First-principles data

Within r²SCAN, orthorhombic Y2IrGe6 (Cmce) is found to have a Bader volume averaged over Y sites of 15.5 Å^3, a Bader volume averaged over Ir sites of 23.0 Å^3 and a Bader volume averaged over Ge sites of 20.7 Å^3.

Within r²SCAN, triclinic CuV2Te2O10 (P-1) is found to have a conduction-band density-of-states effective mass of 9.9 m0, a 300 K effective density of conduction-band states NC of 7.8e+20 per cm³, an energy difference from the first conduction band to the next with the same spin of 0.70 eV, an effective mass of holes of 13 m0, a mdh* of 8.6 m0 and a 300 K effective density of valence-band states NV of 6.3e+20 per cm³.

Within r²SCAN+U, monoclinic Ba7Fe7F34 (C2/m) is found to have a Pugh's ratio B/G of 2.28, a compressional wave velocity of 4.47 km s⁻¹, a transverse elastic wave velocity vt of 2.35 km s⁻¹, a Debye-averaged speed of sound of 2.63 km s⁻¹, a θD of 316 K and a minimum lattice contribution to the thermal conductivity of 0.83 W/mK.

Within r²SCAN+rVV10, rhombohedral Fr4ZnP2 (R-3m) is found to have a minimum Zn–P interatomic distance of 2.20 angstrom and a minimum Fr–P interatomic distance of 3.56 angstrom.